First-principles data

According to r²SCAN+rVV10//rev-vdW-DF2, the reaction Al(CH3CH(CH2)CH3)2Br* → Al(CH3CH(CH2)CH3)2* + Br* on Al-terminated γ-TiAl(110) (remark: this method puts whole depositions too far uphill; the slab's lower magnetic state isn't used) has a ΔE of reaction with adsorbates at infinite separation of 0.10 eV.
At the HSE06 (relaxed in HSE06) level, a peroxo species hosting self-trapped holes (charge state +2) in amorphous In-Ga-Zn-O (cation composition 1:2:1) (on atoms within a few Å of an O site at the top of the valence band, originally bonded to Ga at 1.88 Å, Zn at 1.95 Å, Zn at 2.00 Å, Zn at 2.08 Å, Fermi level at the conduction band minimum, against the perfect film) (remark: a learned potential made the glass; not checked against measurements, and a related check on crystals missed; one site in one model) shows an E^f (q = +2) of 3.40 eV.